Simulation summary

[r2SCAN] Si, oxygen–oxygen complex (O_i–O_i), charge 0, Cs symmetry: average O–Si bond length over 2 bonds to one of the defect's two O atoms in a 64-site supercell with one k-point = 1.634 Å, mean bond length d_O–Si from the second O of the defect pair to its 2 nearest Si atoms (64-atom host supercell, 1×1×1 k-mesh) = 1.641 Å, total spin magnetic moment = 0 μ_B